Calculated properties

Compound & Space group & System & Theory & Remark & Result \\
\hline
monoclinic ZrO2 & P21/c & As on O's site, charge +2, spin 1/2, on the O site with 3 Zr at a mean 2.09 Å, about C1 symmetry, nucleus: Zr with 6 O at 2.05 to 2.21 Å and 1 As at 2.58 Å, 2.58 Å from the atom with the most spin & PBEsol on HSE06 geometries & this charge is never the stable one; the sign means little, as η is near 1 & quadrupolar coupling constant of ⁹¹Zr 39.4 MHz \\
monoclinic ordered Hf$_{0.5}$Zr$_{0.5}$O$_2$ & Pc, No. 7 & substitutional Fe impurity at the Hf site (Fe$_\text{Hf}$), polar orthorhombic phase, Hf and Zr in alternate (001) planes, charge 0, spin 3, about C1 symmetry, nucleus: Zr with 7 O at 2.02 to 2.29 Å, 3.69 Å from the atom with the most spin & HSE & not checked against measurements; a lower, rearranged state exists & quadrupolar coupling constant of ⁹¹Zr 21.9 MHz; asymmetry parameter η 0.84 \\